La2Au in Pnma was studied in r²SCAN+D4, where its calculated density equals 8.70 g/cm^3, its formation energy ΔEcp relative to the most competing phases equals -10 meV atom⁻¹ and its D(EF) equals 0.89 per eV per atom.

Within LDA, D023-ZrGa3 is found to have a calculated density of 7.68 g/cm^3, a formation energy ΔEcp relative to the most competing phases of -69 meV atom⁻¹ and a D(EF) of 0.22 per eV per atom.

Ra5CrN5 in C2/m was studied in r²SCAN+rVV10, where its incompressibility equals 34 GPa.

Within r²SCAN+rVV10, the (111) surface of LiSn in Fd-3m is found to have a specific surface energy of 0.4 J/m^2.